Calculated properties

| crystal | space group | functional | bulk modulus [GPa] |
|---|---|---|---|
| ScGa2AlN4 | Pm | PET-MAD-S 1.6 (machine-learned potential) | 178 |